- gas-phase reaction Mo(cyclo[CH2CHCHCHCHCHCH])(CO)2 + Si(CH3)(OSiH3)3 → Mo(cyclo[CH2CHCHCHCHCHCH])(Si(OSiH3)3)(CH3)(CO)2, second reactant: a molecular model of a methyl; surface modeled: a low-k organosilicate: ωB97X-D3(BJ) entropy of the singlet transition state relative to the separated reactants at 298 K and 1 bar -238.2 J/(mol K), ZPE contribution to ΔH‡ relative to the separated reactants on the singlet surface 8.0 kJ mol⁻¹
- nitrogen vacancy near the HfO2/GaN(0001) interface, 6.2 Å deep in GaN from interface 2, the N-polar (000-1) face of GaN in contact with HfO2, 4-fold Ga coordinated: HSE06 (remark: one site in one model; this method missed its lab check) isotropic part of the 69Ga hyperfine tensor at the atom with the largest spin, charge state 0 900.7 MHz
- zinc-blende indium monophosphide (F-43m, #216), Nb dopant on an In site, net magnetization 1 μB (q = +1), 2 μB (q = 0): HSE06 + one-dimensional multiphonon theory (remark: from an extrapolated curve; other routes probably dominate; such values missed their lab check badly, and real capture can be far faster) hole-capture cross section of the 0 charge state at 300 K, direct multiphonon process 1.1e-22 cm², hole-capture cross section of the 0 charge state at 150 K, direct multiphonon process 5.8e-24 cm², hole-capture cross section of the 0 charge state at 450 K, direct multiphonon process 9.2e-22 cm², hole capture coefficient Cp at 300 K by direct multiphonon capture, initial charge state 0 1.6e-15 cm³/s, local Arrhenius activation energy of the cross-section for capturing a hole at charge 0, near 300 K 0.13 eV
- CH3CHOH adsorbed on Mo(110) precovered with 4.5 N(CH3)2 per nm², 1.12 nm² cell: rev-vdW-DF2 (remark: the layer rearranges into a higher form than its reference, and a lower one may exist) net atoms-in-molecules (AIM) charge of the adsorbate -0.54 e, change in work function due to adsorption -0.13 eV, ω_max of the adsorbate (harmonic) 3494 cm⁻¹